Q: What does r2SCAN+SOC give for the neutral platinum vacancy (site 3 of 3) in Al3Pt4MgCa2 (P-4m2) (40-site supercell, all Δμ = 0 relative to the elemental phases) (remark: doubtful: it includes the strain energy of another functional's geometry)?
A: The defect formation energy is 2.81 eV.

Task: estimate the DFT-r2SCAN result for a neutral phosphorus-on-arsenic antisite (site 1 of 2) in In8PAs6Sb (Fmm2) (32-site supercell, all Δμ = 0 relative to the elemental phases).
Answer: defect formation energy 0.08 eV

Q: What does DFT-PBEsol give for the neutral indium vacancy in SnIn2MnO6 (R-3) (30-site supercell, all Δμ = 0 relative to the elemental phases) (remark: not the ground state)?
A: The defect formation energy is 2.21 eV.

Q: What does DFT-r2SCAN give for the neutral calcium vacancy (next to 3 Au and 4 Pt) in AuPtCa2 (Amm2) (24-site supercell, all Δμ = 0 relative to the elemental phases)?
A: The defect formation energy is 3.04 eV.

Task: estimate the r2SCAN+rVV10 result for a neutral titanium-on-platinum antisite in PtTiS3Se (Cm) (36-site supercell, all Δμ = 0 relative to the elemental phases).
Answer: defect formation energy -3.07 eV

Q: What does DFT-PBEsol give for the neutral aluminum vacancy (site 2 of 2) in Al2Ga6P5Sb3 (R3m) (48-site supercell, all Δμ = 0 relative to the elemental phases)?
A: The defect formation energy is 1.28 eV.

Task: estimate the DFT-r2SCAN result for a neutral zirconium-on-sodium antisite in ZrAu3NaTe4 (P-43m) (36-site supercell, all Δμ = 0 relative to the elemental phases) (remark: doubtful).
Answer: defect formation energy 2.82 eV

Task: estimate the DFT-HSE06 result for a neutral Li interstitial in In5AlSb6 (P3m1) (36-atom cell, from the pure elements) (remark: doubtful: it includes the strain energy of another functional's geometry).
Answer: defect formation energy 0.10 eV